{"compound": "Ru(0001) surface with a monolayer of hydrogen adsorbed at fcc hollow sites", "system": "F atom (bonded to C) of intact adsorbed CF, surface coverage 0.99 nm⁻²", "method": "RPBE ΔSCF on r2SCAN+rVV10 geometries", "remark": "its lab check passed, but had no case like this; at best metastable, as a reacted form is lower; a bond of the surface opens", "core-level F 1s binding energy (from the Fermi level, calibrated to one measured line) [eV]": 685.97}
{"compound": "pristine Al(111)", "system": "F atom (in F4Mo; bonded to Mo) of reacted MoF6 (split into F4Mo (on Al) and 2 × F (on Al)), surface coverage 0.91 nm⁻²", "method": "PBEsol ΔSCF on r2SCAN+rVV10 geometries", "remark": "its lab check passed, but had no case like this; other products may be lower", "core-level F 1s binding energy (from the Fermi level, calibrated to one measured line) [eV]": 683.84}
{"compound": "monoclinic HfO2(-111) hydroxylated to 2.3 bridged and 2.3 terminal OH groups/nm²", "system": "F atom (bonded to S; 2.4 Å above the adsorbate-free surface's top heavy atom; one of 2 alike) of intact adsorbed SF4, surface coverage 0.76 nm⁻²", "method": "r2SCAN ΔSCF on r2SCAN+rVV10 geometries", "remark": "its lab check passed, but had no case like this; partly dissociated, with a bond stretched by over 18%; at best metastable, as a reacted form is lower", "core-level F 1s binding energy (from the vacuum level of the adsorbate-free surface, calibrated to one measured line) [eV]": 692.92}